Compound & Space group & Theory & Remark & Volume [Å³ per atom] \\
\hline
Ba2LaFeO6 & Fm-3m & r2SCANh & not the ground state & 14.7 \\